formula  symmetry  system  method  average volume per atom [Å^3/atom]
tetragonal CoPtB2  I-4m2  -  PET-OMat-S (machine-learned potential)  9.4
triclinic Ti2ZnFeO6  P1  -  PBE+U  10.8
tetragonal Nb3W  P4/mmm  +1.6% biaxial strain parallel to (100)  revPBE  18.0
monoclinic BiSbSe2Te  C2/m  -1% uniaxial strain parallel to [001]  PET-OMAD-S+D3(BJ) (machine-learned potential)  27.2